DFT results

ωB97X-D3(BJ) predicts that the transition state of the gas-phase protolysis Ir(acac)(CO)2 + CH3SH → Ir(CH3S)(CO)2 + Hacac (singlet path; Hacac: acetylacetone (enol), acac: acetylacetonate) has a magnitude of the imaginary wavenumber of 847 cm^-1 and a Hirshfeld fragment charge (first reactant) of -0.11 e. ωB97X-D3(BJ) gives the transition state of the gas-phase oxidative addition Cu(acac) + SiH2Cl2 → CuH(SiHCl2)(acac) (triplet path; acac: acetylacetonate) a magnitude of the imaginary wavenumber of 39 cm^-1, a Hirshfeld fragment charge (first reactant) of 0.41 e and a fragment spin population of reactant 1 of 1.32. ωB97X-D3(BJ) predicts that the transition state of the gas-phase protolysis Ti(NH2)CpCl2 + NH3 → Ti(NH2)2CpCl + HCl (reaction step 2 of 2 on the singlet potential energy surface) has a magnitude of the imaginary wavenumber of 283 cm^-1 and a Hirshfeld fragment charge (first reactant) of 0.00 e. ωB97X-D3(BJ) gives the first-order saddle point on the gas-phase potential energy surface for Si(CH3)3(OCH3) + SiCl(OSiH3)3 → SiCl(CH3)3 + Si(OCH3)(OSiH3)3 (singlet path; second reactant: a molecular model of a chloride; surface modeled: silica) a magnitude of the imaginary wavenumber of 95 cm^-1 and a Hirshfeld fragment charge (first reactant) of 0.14 e. ωB97X-D3(BJ) gives the transition state of the gas-phase reaction MoCp2 + Si(NH2)(OSiH3)3 → MoH(NHSi(OSiH3)3)Cp2 (singlet path; second reactant: a molecular model of an amino group on oxide; surface modeled: silicon oxynitride) a magnitude of the imaginary wavenumber of 1322 cm^-1 and a Hirshfeld fragment charge (first reactant) of 0.22 e. ωB97X-D3(BJ) predicts that the transition state of the gas-phase reaction Hf(CH3)2Cp2 + HOSiH2OSiH2OH → Hf(OSiH2OSiH2OH)(CH3)2Cp + CpH (singlet path, step 2 of 2; path: direct proton transfer from the second OH; second reactant: a molecular model of a pair of neighbouring silanols; surface modeled: silica) has a magnitude of the imaginary wavenumber of 819 cm^-1, a Hf···O separation in the additional bonding contact between the reactants of 2.25 Å, an order of the additional hafnium-oxygen bond between the two reacting species from Mayer analysis of 0.44 and a Hirshfeld fragment charge (first reactant) of 0.20 e. ωB97X-D3(BJ) predicts that the transition state of the gas-phase protolysis Rh(CH2CHCHCH2)Cp + CH3CH2OH → Rh(CH2CHCHCH2)(CH3CH2O) + CpH (singlet reaction channel) has a magnitude of the imaginary wavenumber of 1204 cm^-1 and a Hirshfeld fragment charge (first reactant) of 0.09 e. ωB97X-D3(BJ) gives the transition state of the gas-phase silylation Cu(hfac)(cod) + SiH4 → Cu(SiH3)(cod) + Hhfac (singlet path; Hhfac: hexafluoroacetylacetone (enol), cod: 1,5-cyclooctadiene, hfac: hexafluoroacetylacetonate) a magnitude of the imaginary wavenumber of 1157 cm^-1, a Cu···H separation in the additional bonding contact between the reactants of 1.80 Å, an order of the additional copper-hydrogen bond between the two reacting species from Mayer analysis of 0.17 and a Hirshfeld fragment charge (first reactant) of 0.20 e. ωB97X-D3(BJ) gives the W(NH2)3Br2 + NH3 → W(NH2)4Br + HBr protolysis transition state in the gas phase (reaction path with spin multiplicity 2) a magnitude of the imaginary wavenumber of 192 cm^-1, a Hirshfeld fragment charge (first reactant) of -0.07 e and a fragment spin population of reactant 1 of 0.98. ωB97X-D3(BJ) gives the transition state of the gas-phase protolysis Pt(MeCp)(CH3)3 + CH3C(O)OH → Pt(CH3C(O)O)(MeCp)(CH3)2 + CH4 (singlet reaction channel) a magnitude of the imaginary wavenumber of 1356 cm^-1 and a Hirshfeld fragment charge (first reactant) of 0.12 e. ωB97X-D3(BJ) predicts that the TS for the homogeneous vapor-phase exchange of ligands that converts PtCl2(CO)2 and GeH4 into PtHCl(CO)2 and GeH3Cl (reaction step 2 of 2 on the singlet potential energy surface) has a magnitude of the imaginary wavenumber of 256 cm^-1, a Pt···Ge separation in the additional bonding contact between the reactants of 2.67 Å, an order of the additional platinum-germanium bond between the two reacting species from Mayer analysis of 0.46 and a Hirshfeld fragment charge (first reactant) of -0.02 e. ωB97X-V gives the RuO(NH2)2F2 + NH3 → RuO(NH2)3F + HF protolysis transition state in the gas phase (singlet reaction channel) a magnitude of the imaginary wavenumber of 560 cm^-1 and a Hirshfeld fragment charge (first reactant) of -0.15 e.